{"formula": "HfZrInC", "sg": "R3m", "xc": "r²SCAN", "DOS-weighted average of E − E_F over occupied In 5p states [eV]": -2.40, "C 2p electron count per atom (filled states)": 3.3, "DOS-weighted average of E − E_F over occupied C 2p states [eV]": -3.45}
{"formula": "Y6CP2Te3", "sg": "C2/m", "xc": "r²SCAN", "DOS-weighted average of E − E_F over occupied Te 5s states [eV]": -12.18, "Te 5p electron count per atom (filled states)": 4.6, "DOS-weighted average of E − E_F over occupied Te 5p states [eV]": -3.76}